DFT results

Compound, Case, Theory, Remark, ⁷¹Ga C_Q [MHz]
amorphous InGaZnO4 with a low mass density of 4.75 g cm⁻³, "Ga atom (bonded to 4 O at 1.81 to 1.91 Å) (the higher in coupling of 2 such), defect-free quenched configuration #1", HSE06 on r2SCAN geometries, such values missed their lab check; a learned potential made the glass, -18.7